Calculated properties

[LAK + Boltzmann transport with a constant mean free path] cubic Mg (magnesium) (Im-3m), r2SCAN-relaxed structure (remark: the same calculation in r2SCAN missed its lab check; the lattice has imaginary phonons at 295 K in one or more functionals): apparent carrier concentration from the magnitude of the mean Hall coefficient at 295 K = 11.2 ×10²² cm⁻³, Hall mobility per nanometre of carrier mean free path (T = 295 K) = 0.606 cm²/(V s)
[RPBE//rev-vdW-DF2] the reaction Hf(CH3)2* → Hf(CH2)(CH3)* + H* on Hf/N-terminated HfN(100) (remark: the program warned about an electronic state; the barrier may be too low, as DFT didn't follow the whole path): E_TS − E_IS, with the adsorbed reactant as initial state = 0.75 eV
[r2SCAN ΔSCF] glassy InGaZnO4, Ga atom (neighbours O at 1.81, 1.83, 1.84 and 1.89 Å; nearest metal Zn at 3.09 Å; 2.44 Å from the defect) at interstitial H (charge +1; as a hydroxyl; nearest metals Zn at 2.2 Å, Ga at 2.4 Å, In at 2.7 Å, Ga at 2.8 Å and In at 2.9 Å) (remark: not checked against measurements; a learned potential made the glass; without the cell's charged background, about 0.2 eV higher per unit of positive charge): Ga 2p core-level binding energy shift relative to the Ga average in the defect-free film = 0.24 eV
[RPBE//rev-vdW-DF2] the reaction Mo((CH3)3CN)2(N(CH3)2)2* → Mo((CH3)3CN)2(CH3NCH2)(N(CH3)2)* + H* on Mo(110) precovered with 9.1 NH per nm², 1.75 nm² cell (remark: it may split as it lands; the layer rearranges into a higher form than its reference, and a lower one may exist; the reactant is unbound in this method, so this means little): E_TS − E_IS, with the adsorbed reactant as initial state = 4.37 eV